Calculated properties

According to r²SCAN+U shifted to the HSE06 gap, Cr(SeO₃)₂ (P2₁/c, #14) has a refractive index along the b axis at 589 nm of 2.46, a 589 nm index of refraction with vibration direction nearly normal to (001) of 2.58 and a refractive index n at 10° from [100] (λ = 589 nm) of 2.91.
At the r²SCAN+rVV10 level, thallium cerium plutonium sulfide (Tl₂CePuS₄) (P2/m, #10) shows a largest on-site spin moment (sphere-integrated) of 4.72 μB.
According to r²SCAN+rVV10, AgTeF₅ (Pnma, #62) has a formation enthalpy of -1.99 eV per atom.
At the r²SCAN + SOC level, TlZnGaO4 (R3m) shows an Eg (r2SCAN+SOC) of 0.84 eV.
At the r²SCAN+rVV10 shifted to the HSE06 gap level, barium silver telluride (BaAg₄Te₃) (P4/mmm, #123) shows a long-wavelength refractive index of 3.22, an electronic dielectric constant of 10.4, a real refractive index (589 nm) of 3.95, a long-wavelength Δn of 0.310, a 589 nm birefringence of 1.375 and a photon energy hν at the 1 per micron onset of direct absorption of 1.11 eV.
According to r²SCAN, FeSeS (P2₁/c, #14) has a calculated VBM–CBM gap of 1.04 eV.
At the r²SCAN level, BaCaF5 (Pmmm) shows a plasma energy ħω_p of 0.82 eV, a √⟨v_F²⟩ of 0.74 ×10⁵ m/s, a product of resistivity and mean free path of 58.8 ×10⁻¹⁶ Ω m², a ħω_p,min of 0.38 eV, an ωp,max of 1.15 eV and a resistivity–mean free path product along the best axis of 34.0 ×10⁻¹⁶ Ω m².
According to r²SCAN, intermetallic LaNi₂Al₅ (Immm, #71) has a La 5d projected DOS at the Fermi level (states/eV per La atom) of 0.42, a La 4f projected DOS at the Fermi level (states/eV per La atom) of 0.085, a Ni 3d projected DOS at the Fermi level (states/eV per Ni atom) of 0.29 and an Al 3p projected DOS at the Fermi level (states/eV per Al atom) of 0.21.
At the r²SCAN shifted to the HSE06 gap level, LiBiO₃ (lithium bismuthate) (Pccn, #56) shows a long-wavelength refractive index of 2.26, an electronic dielectric constant of 5.13, a real refractive index (589 nm) of 2.50, a long-wavelength Δn of 0.087, a 589 nm birefringence of 0.088 and a photon energy hν at the 1 per micron onset of direct absorption of 1.96 eV.
At the r²SCAN+rVV10 level, magnesium bismuth antimonide (Mg₃BiSb) (P1̄, #2) shows a stiffness matrix element C44 of 15.2 GPa, a stiffness matrix element C55 of 16.8 GPa, a stiffness matrix element C66 of 2.7 GPa, a stiffness matrix element C14 of 5.5 GPa, a stiffness matrix element C15 of 0.4 GPa and a stiffness matrix element C16 of 0.6 GPa.
According to r²SCAN, lithium palladium silver hydride (LiPd₂AgH₂) (Cmmm, #65) has a (ρλ)_max (worst transport axis) of 18.2 ×10⁻¹⁶ Ω m².
At the r²SCAN+rVV10 level, C₈H₁₂MnN₁₀O₂ (Cc, #9) shows a stiffness matrix element C11 of 17.3 GPa, a stiffness matrix element C12 of 21.5 GPa, a stiffness matrix element C13 of 11.1 GPa, a stiffness matrix element C22 of 67.0 GPa, a stiffness matrix element C23 of 21.4 GPa and a stiffness matrix element C33 of 28.1 GPa.
At the r²SCAN level, intermetallic Ca₂Ni₂In (Cmmm, #65) shows an electron occupation of the 3d subshell per nickel atom of 9.0, an occupied Ni 3d band center relative to the Fermi level of -1.67 eV, an electron occupation of the 5s subshell per indium atom of 1.6, an occupied In 5s band center relative to the Fermi level of -5.46 eV, an electron occupation of the 5p subshell per indium atom of 2.7 and an occupied In 5p band center relative to the Fermi level of -1.87 eV.
According to r²SCAN, Zr2Pt9In (P4/mmm) has a Bader volume averaged over Zr sites of 11.4 Å³, a Bader volume averaged over Pt sites of 17.7 Å³ and a Bader volume averaged over In sites of 13.2 Å³.
At the r²SCAN+rVV10 level, cerium scandium bromide (CeScBr₆) (P3̄1m, #162) shows a ΔE_hull of 109 meV atom⁻¹, a cohesive energy Ec of 4.14 eV per atom and a theoretical density of 3.96 g cm⁻³.
According to HSE06, Zr4SnTe5 (C2/m) has a calculated VBM–CBM gap of 0.00 eV.
According to r²SCAN, SrSn (Pnma) has a formation enthalpy of -0.78 eV per atom.
At the r²SCAN level, titanium iridium oxide (Ti₃IrO) (I4/mcm, #140) shows a Fermi-level DOS including spin-orbit effects of 0.56 per eV per atom and a SOC-corrected cohesive energy of 6.23 eV per atom.
According to r²SCAN, Sc2Mn3Ru (C2/m) has a modulus of the ruthenium nuclear quadrupole coupling e²Qq/h of 65.2 MHz and a highest nuclear quadrupole resonance frequency of ruthenium of 17.9 MHz.
At the r²SCAN+rVV10 level, thallium americium sulfide (TlAmS₂) (R3̄m, #166) shows a net magnetization of 0.00 μ_B/atom.
At the r²SCAN level, TaNbC (C2/m) shows an intensity reflection coefficient at 450 nm of 49 %, an intensity reflection coefficient at 550 nm of 50 %, an intensity reflection coefficient at 633 nm of 52 % and an intensity reflection coefficient at 650 nm of 52 %.
According to r²SCAN+rVV10, sodium actinium neptunium telluride (Na₃Ac₂NpTe₆) (C2/m, #12) has a m*_DOS (electrons) of 1.2 m0, a Nc at 300 K of 3.4e+19 cm^-3, an energy distance to the next-lowest conduction band with the same spin orientation of 0.17 eV, a valence-band hole effective mass of 2.9 m0, a hole DOS effective mass of 2.8 m0 and a Nv at 300 K of 1.2e+20 cm^-3.
At the r²SCAN level, Zn2(OH)3Cl (Pnma) shows a Bader volume averaged over Zn sites of 9.6 Å³, a Bader volume averaged over O sites of 14.6 Å³, a Bader volume averaged over H sites of 2.5 Å³ and a Bader volume averaged over Cl sites of 28.2 Å³.
At the HSE06 level, Rb₅H₃Cl₂ (C2/m, #12) shows a calculated direct band gap of 4.42 eV and a calculated band gap including spin-orbit coupling of 4.16 eV.